Simulation summary

Q: What does DFT-r2SCAN give for Sn2Pb4ZnMgSe4S4 (Pm, #6) (remark: doubtful: it includes the strain energy of another functional's geometry)?
A: The mixing energy relative to MgPb2SnSe2S2 and ZnPb2SnSe2S2 in the P21/m structure is 14.74 meV per atom.